| crystal | symmetry | system | method | remark | theoretical band gap [eV] | experiment |
|---|---|---|---|---|---|---|
| LaYSc2O6 | Cm | +2.25% uniaxial strain along [100] | GW (G₀W₀@PBE) | - | 5.0 | - |
| diantimony tritelluride | Pnma | - | PBE+D3 | doubtful | 0.3 | Sb2Te3 (tetradymite, R-3m): band gap = 0.3 eV (298 K) |